DFT results

crystal; system; theory; remark; Hf-177 isotropic HFCC [MHz]; ¹⁷⁷Hf dipolar HFC A_dip (A∥ = A_iso + 2A_dip) [MHz]
monoclinic hafnia; W_{Hf}-V_{Hf} pair, charge -1, spin 1/2, about C1 symmetry, nucleus: Hf with 7 O at 2.05 to 2.21 Å, 2.11 Å from the atom with the most spin; DD-PBE0 on HSE06 geometries; "this charge is never the stable one; the isotropic part lacks core polarization"; -25.1; -0.60